DFT results

Compound & System & Theory & Remark & Result \\
\hline
Mo + Sn system (two neutral atoms in free space) & lowest-energy electronic solution found, classical scattering integral over the repulsive part of the pair potential, energy as E$_{CM}$ & scalar-relativistic r²SCAN & not checked against measurements & MTCS at 100 eV 5.37 Å²; MTCS at 300 eV 3.35 Å²; MTCS at 1000 eV 1.87 Å²; MTCS at 3000 eV 1.02 Å² \\
gas-phase dissociation Ta(NtBu)(NMe2)2 → Ta(NMe2)2 + NtBu & - & ωB97M-V//ωB97X-D3(BJ) & not checked against measurements & D_0 5.82 eV \\
gas-phase reaction Y(iBu)3 → Y(iBu)2 + iBu & - & r²SCAN-D4//PBE0-D3(BJ) & not checked against measurements & bond strength as the dissociation enthalpy at T = 298 K 268.5 kJ mol⁻¹ \\
a-InGaZnO$_{4}$ (low density, 4.75 g/cc) & In atom (neighbours O at 2.04, 2.06, 2.10 and 2.10 Å; nearest metal Zn at 3.03 Å; 4.46 Å from the defect) at an O vacancy (charge +1; the missing O was bonded to 2 In and 1 Ga; nearest metals In at 1.6 Å, Ga at 1.9 Å, Zn at 2.5 Å, In at 2.8 Å and Ga at 3.0 Å) & r2SCAN & not checked against measurements; a learned potential made the glass; this method's Ga and In couplings were 30 to 70% too small in two measured radicals; the isotropic part lacks core polarization; this form is never the stable one in HSE06 & isotropic part of the ¹¹⁵In hyperfine tensor 94.0 MHz; ¹¹⁵In hyperfine interaction along the principal axis of weakest coupling 89.0 MHz; principal ¹¹⁵In hyperfine coupling constant of intermediate magnitude 90.0 MHz; ¹¹⁵In HFCC (largest-magnitude principal component) 102 MHz \\
the gas-phase dissociative electron attachment e⁻ + WCl5(NCMe) → WCl5⁻ + MeCN & NCMe: acetonitrile & ωB97M-V//ωB97X-D3(BJ) & not checked against measurements; far from the other functionals & reaction threshold energy from thermochemistry at 0 K -2.76 eV \\
amorphous mixed oxide of indium, gallium and zinc in the atomic proportions 1:2:1 & O atom (bonded to 2 Ga; to 1 In and 2 Ga without the defect; 2.70 Å from the defect) at an O vacancy (charge 0; the missing O was bonded to 1 In and 2 Ga; nearest metals In at 1.6 Å, Ga at 1.7 Å, Ga at 2.1 Å, Ga at 3.5 Å and Ga at 3.7 Å) & r2SCAN & such values missed their lab check; a learned potential made the glass; the sign means little, as η is near 1 & ¹⁷O QCC (C_Q) -4.76 MHz; EFG asymmetry parameter η 0.92 \\
surface reaction CH$_{3}$C(CH$_{2}$)NC_ads → CH$_{3}$C(CH$_{2}$)N_ads + C$_{ads}$ at the Ni/Si-terminated (111) surface of NiSi & - & r²SCAN+rVV10//rev-vdW-DF2 & the same calculation in rev-vdW-DF2 missed its lab check; the surface itself rearranges; the barrier may be far too high, as the path may not begin at the reactant's lowest pose & reaction barrier measured from the adsorbed reactant 1.53 eV \\
the gas-phase reaction SiMe3(OtBu) → SiMe2(OtBu) + Me & - & PBE0-D3(BJ) & - & Si-C bond length to the leaving ligand in the reactant 1.873 Å; total Wiberg-Mayer bond order to the leaving ligand 0.85; relaxed force constant (1/compliance constant) of the scissile bond 281 N/m; Bader fragment charge of the leaving ligand before dissociation -0.72 e; vertical bond dissociation energy, electronic energy only 426 kJ mol⁻¹ \\